r2SCAN ΔSCF on r2SCAN+rVV10 geometries predicts that an Al atom (in C3H7AlO; bonded to O, and to 3 O of the surface) of the adsorbed product of the step O-H* + O-AlMe(OiPr)* → (O)2Al(OiPr)* + CH4 (earlier: AlMe2(OiPr) monomer binds at O-H and loses Me as CH4) on hydroxylated α-Al2O3(0001), with 15.3 bridging OH per nm² (coverage 0.73 per nm²) (remark: not checked against measurements; the product may have lower forms) has an Al 2p3/2 core-level shift relative to Al bonded to O and 2 C in gas-phase AlMe2(OiPr) of -2.09 eV and an initial-state part of the Al 2p3/2 shift (relative to Al bonded to O and 2 C in gaseous AlMe2(OiPr)) of -1.32 eV.
DD-r2SCAN predicts that a fluorine atom occupying a tellurium lattice site (F_Te) in zinc-blende cadmium(II) telluride (net spin 1 μB at charge 0 and 0 μB at charge -1) (remark: one charge is never the lowest (negative U); it has rearranged away from the named sites) has a ΔQ (0/-1) of 8.83 amu^½ Å and a largest atomic displacement between the 0 and -1 charge states of 0.68 Å.
RPBE ΔSCF on r2SCAN+rVV10 geometries predicts that an N atom (in C2H6N; bonded to 2 C, and to 2 W of the surface) of the adsorbed product of the step SiMe3(NMe2) → SiMe3* + NMe2* on W(110) with half a monolayer of O adsorbed at three-fold hollows in a (2×1) pattern (coverage 0.88 per nm²) (remark: not checked against measurements; the product may have lower forms) has a core-level N 1s binding-energy shift (relative to N bonded to 2 C and Si in gaseous SiMe3(NMe2), after adding the adsorbate-free surface's work function) of -0.28 eV.
PBEsol on r2SCAN geometries predicts that a beryllium atom occupying a nitrogen lattice site (Be_N) in TiN (titanium(III) nitride) (Fm-3m) (rich limits set by the pure elements or spontaneous vacancies, ignoring other compounds) (remark: not checked against measurements) has a solution energy of Be under Ti-rich conditions, relative to bulk Be of 2.35 eV and a solution energy of Be under N-rich conditions, relative to bulk Be of 4.89 eV.
r2SCAN predicts that P on C's site at the Si core of the basal 30° Shockley partial in SiC (carborundum) (P63mc) (4H polytype, Burgers vector 1/3⟨1-100⟩, line along ⟨11-20⟩, glide plane (0001), core structure: glide set, with its core atoms paired along the line, one defect per 12.3 Å of line) has a nearest-neighbour distance of P in the bulk, charge state +1 of 2.15 Å and a Löwdin partial charge of P in the bulk for the +1 charge state of -0.11 e.
LDA predicts that lanthanum-doped ZrO2, antipolar orthorhombic phase (Pbca), 6.25% of cation sites doped, 1.56% of oxygen sites vacant as compensation (clamped to the polar phase's (111) plane at +2% biaxial strain, in its own lowest orientation, one quasi-random Zr30La2O63 cell) (remark: not checked against measurements) has a pseudocubic short-axis length of 5.062 Å, a pseudocubic lattice parameter bpc, with apc ≤ bpc ≤ cpc of 5.106 Å and a pseudocubic long-axis length of 5.271 Å.
PBEsol gives the band of the O-H stretch of weakly hydrogen-bonded OH bonded to Hf and two La (one mode per cell) at the reacting site after the step O-H* + O-HfCl3* → (O)2HfCl2* + HCl (earlier: HfCl4 binds at O-H and loses Cl as HCl) on hydroxylated hexagonal La2O3(0001), with 10.0 OH per nm² (1.2 nm² cell) (remark: one of several forms of this termination; the product may have lower forms) an average length of the stretching bonds of 0.992 Å.
PBEsol on r2SCAN geometries predicts that As on Pt's site at the intrinsic stacking fault on (111) in Pt (platinum) (Fm-3m) (remark: not checked against measurements; a lower structure may be missing) has a segregation energy at the site closest to the fault plane (negative = bound) of -0.159 eV.
PBEsol + dilute-defect thermodynamics gives Al3Hf (I4/mmm) (0.2 at.% excess Al, D022 structure) (remark: the same calculation in r2SCAN missed its lab check on diffusion in compounds) a Q_eff (Al vacancy, ∥ c, 300 °C), formation plus migration of 3.88 eV, a Q_eff ∥ c (300 °C, Al antisite-vacancy pair, formation + migration) of 4.71 eV, a Q_eff ∥ c (300 °C, Hf antisite-vacancy pair, formation + migration) of 7.06 eV and an effective diffusion activation energy, interstitial Al, c direction, 300 °C, including formation and migration contributions of 1.98 eV.
PBEsol on HSE06 geometries predicts that a Si dangling bond (backed by two Si and one O) with added F (charge 0; 0.1 Å into the amorphous SiO2 from the Si/SiO2 interface at the channel's lower face; nearest its centre are F at 0.8 Å, Si at 0.8 Å and O at 2.0 Å) in a stack of HfO2/SiO2 on Si(001) (remark: atoms' shifts narrowly missed their lab check; one small model of the interface) has a defect-induced initial-state Si 2p CLS of a single atom at 0.8 Å from the centre of the defect of 0.63 eV, a defect-induced initial-state O 1s CLS of a single atom at 2.0 Å from the centre of the defect of 0.11 eV, an average initial-state Si 2p BE shift due to the defect for 2 atoms 2.7 Å from its center of 0.01 eV, a defect-induced initial-state Si 2p CLS of a single atom at 3.6 Å from the centre of the defect of 0.06 eV, a defect-induced initial-state O 1s CLS of a single atom at 3.7 Å from the centre of the defect of -0.07 eV and a defect-induced initial-state O 1s CLS of a single atom at 3.9 Å from the centre of the defect of -0.06 eV.
HSE06 ΔSCF on r2SCAN+rVV10 geometries gives an F atom (bonded to Mo, and to Ti of the surface; F-Mo 2.06 Å, F-surface Ti 2.03 Å) of intact adsorbed MoF6 on hydroxylated anatase TiO2(001) at a terminal OH coverage of 4.7 nm⁻² (coverage 0.78 per nm²) (remark: not checked against measurements; the real surface's full reconstruction is left out; at best metastable, as a reacted form is lower) a F 1s binding energy shift relative to F bonded to Mo in gas-phase MoF6 of -2.16 eV.
harmonic transition-state theory on rev-vdW-DF2 gives Al(iPr-amd)I2(ads) → AlI2(ads) + iPr-amd(ads) on Ni2Al3(10-11) with Al termination (iPr-amd: N,N'-diisopropylacetamidinate) (remark: this method missed its lab check on barriers; the barrier may be far too high, as the path may not begin at the reactant's lowest pose; only an estimate, as no saddle converged) a log10(k1/s⁻¹), forward step, T = 200 °C of 3.6, a log10(k1/s⁻¹), forward step, T = 300 °C of 5.5, a log10(k1/s⁻¹), forward step, T = 400 °C of 6.8, a log₁₀(k_−1/s⁻¹), reverse step, per site with θ = 1 for each reacting adsorbate, T = 300 °C of 1.0 and a log10 of the reactive sticking coefficient at 300 °C of 0.0.
HSE06 on r2SCAN geometries predicts that an O atom (bonded to 3 In; 3.02 Å from the defect) at an O vacancy holding one H (charge +1; as H on metal; the missing O was bonded to 4 In; nearest metals In at 2.0 Å, In at 2.1 Å, In at 2.2 Å, In at 2.9 Å and In at 3.5 Å) in am-In2O3 (remark: such values missed their lab check; a learned potential made the glass) has a ¹⁷O C_Q of 5.99 MHz.
ωB97X-D3(BJ) predicts that WH2F4 + AlH3 → WH3F3 + AlH2F (gas-phase ligand exchange) has a distance between the newly bonded W and H atoms in the first product of 1.72 Å, a W-H Mayer BO (bond formed, product 1) of 0.82, a Hirshfeld partial charge on the W atom of the first product of 0.69 e, an Al-F distance (new bond, second product) of 1.66 Å, an Al-F Mayer BO (bond formed, product 2) of 1.08 and a Hirshfeld atomic charge of Al in the second reaction product of 0.61 e.
r2SCAN predicts that a defect pair of nitrogen on the boron site and a boron vacancy (N_B–V_B) in h-boron nitride (P63/mmc) (at the measured lattice, charge 0, Cs symmetry, atom: the defect's N, with 3 N as neighbours) has an ωE (stiffest axis, all other atoms clamped) of 1223 1/cm, an Einstein wavenumber along the intermediate principal axis (all other atoms fixed) of 939 1/cm and an Einstein-oscillator wavenumber ν̃_E for one atom vibrating along its axis of smallest force constant in an otherwise rigid lattice of 615 1/cm.
HSE06 gives Au_i migration in zinc-blende ZnS (path: the lowest for long-range travel, charge +1) (remark: not checked against measurements) a migration energy barrier of 0.71 eV, an activation volume for migration (positive when the barrier increases with pressure) of -5.2 Å^3, a strain derivative of the migration barrier for biaxial strain in the (001) plane (tensile positive), minimum over orientations of 12 meV/%, a rate of change of the diffusion barrier with equibiaxial tensile strain in the (001) plane, highest value over orientations of 24 meV/%, a min. dE_m/dε over orientations (uniaxial stress ∥ [110], tensile ε > 0) of -36 meV/% and a max. dE_m/dε over orientations (uniaxial stress ∥ [110], tensile ε > 0) of 48 meV/%.
DD-PBE0 on r2SCAN+rVV10 geometries predicts that the 16-formula-unit rutile TiO2 cell containing 3 B in place of Ti and 1 more in interstitial positions (lowest arrangement found, stress-free, space group P1) (remark: not checked against measurements; the rutile cell can't hold a distortion that may lower it) has a calculated Eg of 3.44 eV.
RPBE on r2SCAN geometries gives Ag_Ru in a-Ru72B28 (mean over sites) (remark: the same calculation in r2SCAN missed its lab check; a learned potential made the glass; some hops differ from the host atom's; only 2 sites gave a value; sites were chosen for an easy hop of the host's atom) a ΔQ relative to Ru self-diffusion (ΔEm − Eb, vacancy mechanism, Eb > 0 for attraction) of -0.87 eV.
PBE0-D4//rev-vdW-DF2 predicts that solid Fe2(C2H4OSe2)(CO)6 (C2H4OSe2 has SMILES [Se-]COC[Se-]) (molecular crystal, space group P21, 2 formula units per primitive cell, an ordered model of a disordered crystal) (remark: the same calculation in rev-vdW-DF2 missed its lab check on differences between like compounds) has a ΔE_sub (static, no vibrations) of 104.7 kJ mol⁻¹, an enthalpy of sublimation at 298 K of 99.7 kJ mol⁻¹ and a D4 dispersion contribution to the static sublimation energy of 110.2 kJ mol⁻¹.
HISS gives a Ga vacancy near the interface of Al2O3 on Ga-terminated GaAs(001) (9.0 Å into the GaAs from interface 2, the lower cation-terminated (001) face of GaAs against Al2O3, at a site bonded to 4 As) (remark: one site in one model; the defect moves or rebonds away from this site; not converged with the cell's size; the same calculation in HSE06 missed its lab check) a U_eff (q = 0) of -1.13 eV and a U_eff (q = -1) of 0.54 eV.
HSE06 predicts that interstitial carbon near the interfaces of SiO2 with the two polar faces of 4H-SiC (model 3) (0.6 Å into the amorphous SiO2 from interface 2, the C face, (000-1), of 4H-SiC against SiO2, bonded to 1 C + 1 O at charge +2, bonded to 1 C + 1 H + 1 O + 1 Si at charge -2) (remark: one site in one model; a metastable level; includes a wider rearrangement of the stack; the defect moves or rebonds away from this site; this method missed its lab check; includes rebonding) has a vertical transition level for charge -2 to -1 above the VBM of 4H-SiC of 1.37 eV, an energy gained by relaxing the defect in charge state -1 from the geometry of charge state -2 of 1.70 eV and a ΔQ (-1/-2) of 21.7 amu^½ Å.
HSE06 on r2SCAN geometries predicts that an extra Ni atom in fluorosilicate glass (SiOF) with 7% F (charge -1, Fermi level at mid-gap, mean over cells' lowest sites) (remark: not checked against measurements; the glass is a bond-switching model) has a solution energy relative to a free Ni atom of 1.08 eV.
r2SCAN+rVV10 predicts that the reaction AsH3(g) + CH3* → AsH2* + CH4(g) (exchange with a surface group; the molecule's H atom bonds to the surface group's C atom, and the rest of the molecule stays on the surface) at a surface Al atom on otherwise clean AlSb(110) surface (a neighbouring Sb bears H, 1.61 nm² cell) has a Bader net atomic charge on the reacting C atom, transition state of -0.69 e, a Bader net atomic charge on the reacting As atom, transition state of 0.01 e and a Bader net atomic charge on the reacting H atom, transition state of 0.18 e.
r2SCAN+rVV10 gives Hf(NEtMe)4 adsorbed on bare wurtzite ZnO(10-10) (coverage 0.54 per nm², intact) (remark: not checked against measurements) an adsorption energy (negative if bound) of -3.88 eV.
HSE06 on r2SCAN geometries predicts that an In atom (bonded to 6 O at 2.07 to 2.38 Å) in amorphous indium gallium oxide with an atomic In:Ga ratio of 1:1 (defect-free, quenched sample 7) (remark: such values missed their lab check, which had only other elements; a learned potential made the glass) has a ¹¹⁵In quadrupolar coupling constant C_Q of -166 MHz.
HSE06-D3(BJ)//r2SCAN+rVV10 gives the reaction Zn* + 2 F* + 2 PEt3(g) → Zn vacancy + ZnF2(PEt3)2(g) at a top Zn atom (originally bonded to 5 F) on ZnF2 (110) (1.65 nm² cell) (remark: not checked against measurements) an overall energy of reaction per atom etched of 1.32 eV.
HSE06 gives B on Si's site next to O on N's site in Si2N2O (Cmc21) (charge +1, spin 1/2, about C1 symmetry) a spin population summed over all B atoms of -0.01 electrons, a spin population summed over all N atoms of 0.94 electrons, a spin population summed over all O atoms of 0.08 electrons and a spin population summed over all Si atoms of -0.01 electrons.
HSE06 on r2SCAN geometries predicts that rhombohedral InGaZnO4 (R3m) with As substituting for 11.1% of the Zn (1.4×10²¹ dopants per cm³) (crystal with Ga and Zn in separate layers, periodic array of neutral dopants, at the undoped r2SCAN lattice, site symmetry 1, no spin-orbit coupling) (remark: not checked against measurements) has a calculated band gap Eg of the undoped host of 2.995 eV.
LAK on r2SCAN geometries predicts that an O atom (bonded to 3 Ga; 3.59 Å from the defect) at an O vacancy (charge +2; the missing O was bonded to 1 In and 2 Ga; nearest metals Ga at 2.0 Å, Ga at 2.3 Å, In at 2.5 Å, Ga at 2.9 Å and Ga at 3.1 Å) in amorphous indium gallium oxide with an atomic In:Ga ratio of 1:2 (remark: such values missed their lab check; a learned potential made the glass; the sign means little, as η is near 1) has a ¹⁷O C_Q of 5.03 MHz.
r2SCAN + transition-state theory with a kT/h prefactor predicts that a dangling bond on an N atom bonded to two Si atoms close to the interface of nitrided SiO2 with Si(110) (0.3 Å into the amorphous SiO2 from interface 2, total charge 0, reaction: N-H → bare N + H on a nearby anion) (remark: one path at one site in one model; not checked against measurements) has a log10(kf/s⁻¹) with zero-point energy correction at 125 °C of -14.9 and a log10(kf/s⁻¹) with zero-point energy correction at 400 °C of -3.3.
PBEsol ΔSCF on r2SCAN+rVV10 geometries gives an N atom (bonded to 2 C and Ta; N-C 1.46 Å, N-Ta 2.04 Å; one of 3 alike) of intact adsorbed Ta(NMe2)5 on bare CoSi2(111), ending in a Si-Co-Si trilayer (coverage 0.91 per nm²) (remark: not checked against measurements; at best metastable, as a reacted form is lower; the hole is probably overscreened in this small cell) a core-level N 1s binding-energy shift (relative to N bonded to 2 C and Ta in gaseous Ta(NMe2)5, a mean over 5 such atoms, after adding the adsorbate-free surface's work function) of 0.49 eV.
PBEsol predicts that the band of the Hf-O stretch of OH bonded to three Hf (one mode per cell) at the reacting site after the step O-H* + HfCl4 → O-HfCl3* + HCl on hydroxylated m-HfO2(001) with 7.6 bridging OH/nm² (1.1 nm² cell) (remark: the product may have lower forms) has an average length of the stretching bonds of 2.154 Å.